Calculations on Ga1 Ge2 Sc1 Se5 [P3m1] with hybrid DFT (HSE06) (remark: doubtful: it includes the strain energy of another functional's geometry) yield an energy of formation of -0.7 eV per atom. Calculations on Mo3 Ta1 [Fm$\bar{3}$m] with rMS-RPBEl yield an energy of formation of -0.1 eV per atom.